{"compound": "SrCaTi2O6", "space_group": "Imm2", "method": "HISS", "remark": "doubtful: it includes the strain energy of another functional's geometry", "mixing energy relative to CaTiO3 and SrTiO3 in the Imma structure [meV per atom]": 10.53}